Computed values

GGA-PBEsol predicts that Cu2SnBi (P-6m2) has a lowest q = 0 optical phonon frequency ν$_{opt}$ (minus sign if imaginary) of 87.79 cm^-1.
MEAM (force field) gives CoAl$_2$ (P$\bar{3}$m1) (remark: doubtful: it relaxed to a cell whose proportions differ from the given one's by over 8%) a lowest q = 0 optical phonon frequency ν$_{opt}$ (minus sign if imaginary) of 232.4 cm^-1.
SevenNet-l3i5 (machine-learned potential) predicts that RuNiAl$_3$ (I4mm) has a lowest q = 0 optical phonon frequency ν$_{opt}$ (minus sign if imaginary) of 104.4 cm^-1.
EAM (force field) gives WPtPd (Imm2) a lowest q = 0 optical phonon frequency ν$_{opt}$ (minus sign if imaginary) of 67.26 cm^-1.
GGA-PBEsol predicts that Al$_2$NP (P3m1) has a lowest q = 0 optical phonon frequency ν$_{opt}$ (minus sign if imaginary) of 147.2 cm^-1.
GGA-PBE predicts that HfTiVN3 (P3m1) (remark: doubtful) has a lowest q = 0 optical phonon frequency ν$_{opt}$ (minus sign if imaginary) of 132.4 cm^-1.
PET-OMat-S (machine-learned potential) gives CoPd$_2$Ni$_2$ (I4mm) a lowest q = 0 optical phonon frequency ν$_{opt}$ (minus sign if imaginary) of 94.47 cm^-1.
PET-OMat-S (machine-learned potential) predicts that TiCoNi$_2$Si$_2$ (Pmc2$_1$) has a lowest q = 0 optical phonon frequency ν$_{opt}$ (minus sign if imaginary) of 100.6 cm^-1.
GGA-PBE predicts that AuCuSn2 (P-3m1) has a lowest q = 0 optical phonon frequency ν$_{opt}$ (minus sign if imaginary) of 77.33 cm^-1.
PET-OMat-S (machine-learned potential) gives Ni$_2$GeSi (Pmc2$_1$) a lowest q = 0 optical phonon frequency ν$_{opt}$ (minus sign if imaginary) of 121.4 cm^-1.
PBE+D3(BJ) predicts that Sn$_2$ZnO$_3$ (P2$_1$/m) has a lowest q = 0 optical phonon frequency ν$_{opt}$ (minus sign if imaginary) of 40.93 cm^-1.
GGA-PBEsol gives NbVN$_2$ (P3m1) a lowest q = 0 optical phonon frequency ν$_{opt}$ (minus sign if imaginary) of 113.9 cm^-1.
PET-OMat-S (machine-learned potential) gives WMo$_2$AlN$_4$ (Cm) a lowest q = 0 optical phonon frequency ν$_{opt}$ (minus sign if imaginary) of 98.43 cm^-1.
GGA-PBE gives MgAu$_2$Al (P6$_3$/mmc) a lowest q = 0 optical phonon frequency ν$_{opt}$ (minus sign if imaginary) of 38.46 cm^-1.
LDA predicts that Cd4ZnS3Se2 (Imm2) has a lowest q = 0 optical phonon frequency ν$_{opt}$ (minus sign if imaginary) of 35.76 cm^-1.
PET-OMat-S (machine-learned potential) predicts that Fe$_3$CoB$_2$ (Fmm2) has a lowest q = 0 optical phonon frequency ν$_{opt}$ (minus sign if imaginary) of 136.8 cm^-1.
GGA-PBE gives Sc$_5$InN$_6$ (C2/m) a lowest q = 0 optical phonon frequency ν$_{opt}$ (minus sign if imaginary) of 122.9 cm^-1.
PET-OMat-S (machine-learned potential) predicts that NaBiSSe (R3m) has a lowest q = 0 optical phonon frequency ν$_{opt}$ (minus sign if imaginary) of 75.12 cm^-1.
MACE-MPA-0 (machine-learned potential) gives Cs$_2$BrI (P4/mmm) a lowest q = 0 optical phonon frequency ν$_{opt}$ (minus sign if imaginary) of 31.27 cm^-1.
rigid-ion Morse (force field) predicts that ScAlO3 (C2/m) has a lowest q = 0 optical phonon frequency ν$_{opt}$ (minus sign if imaginary) of 118.3 cm^-1.
LDA gives Au$_4$O$_3$S$_3$ (C2) a lowest q = 0 optical phonon frequency ν$_{opt}$ (minus sign if imaginary) of 80.37 cm^-1.
PET-OMAD-S (machine-learned potential) gives Hf$_4$AgIn (C2/m) a lowest q = 0 optical phonon frequency ν$_{opt}$ (minus sign if imaginary) of 35.45 cm^-1.
PET-OMat-S+D3(BJ) (machine-learned potential) gives SnPt3S8 (P-3m1) a lowest q = 0 optical phonon frequency ν$_{opt}$ (minus sign if imaginary) of 98.58 cm^-1.
LDA predicts that YBiSSe$_2$ (R3m) has a lowest q = 0 optical phonon frequency ν$_{opt}$ (minus sign if imaginary) of 53.13 cm^-1.
PET-OMat-S (machine-learned potential) predicts that AlVC$_2$ (P6$_3$mc) has a lowest q = 0 optical phonon frequency ν$_{opt}$ (minus sign if imaginary) of 121.3 cm^-1.
PET-OMat-S (machine-learned potential) gives TlSbPBr (R3m) a lowest q = 0 optical phonon frequency ν$_{opt}$ (minus sign if imaginary) of 34.53 cm^-1.
PET-OMat-S (machine-learned potential) gives Ce$_2$Al$_2$GeSi (Imm2) a lowest q = 0 optical phonon frequency ν$_{opt}$ (minus sign if imaginary) of 76.46 cm^-1.
GGA-PBEsol gives GaAlS3 (C2/m) a lowest q = 0 optical phonon frequency ν$_{opt}$ (minus sign if imaginary) of -56.01 cm^-1.
PET-OMat-S (machine-learned potential) gives CsInTe$_3$ (P2$_1$/c) a lowest q = 0 optical phonon frequency ν$_{opt}$ (minus sign if imaginary) of 13.09 cm^-1.
GGA-PBE predicts that Fe$_2$CoNi (P4/mmm) has a lowest q = 0 optical phonon frequency ν$_{opt}$ (minus sign if imaginary) of 170.4 cm^-1.
MACE-MPA-0 (machine-learned potential) predicts that NiCuSe$_2$S$_2$ (P2/m) has a lowest q = 0 optical phonon frequency ν$_{opt}$ (minus sign if imaginary) of 52.55 cm^-1.
GGA-PBEsol predicts that Sn$_2$SiGe$_3$ (P3m1) has a lowest q = 0 optical phonon frequency ν$_{opt}$ (minus sign if imaginary) of 40.30 cm^-1.